With r²SCAN, we obtain for a Fe_Ga center in luzonite Ga₃AlAs₄ (P4̄3m) (chemically ordered alloy) a number of unpaired electrons per defect of charge 0 of 5, a number of unpaired electrons per defect of charge -1 of 4, a local magnetic moment on the Fe atom in charge state 0, within its PAW sphere of 3.60 Bohr magnetons and a local magnetic moment on the Fe atom in charge state -1, within its PAW sphere of 3.29 Bohr magnetons.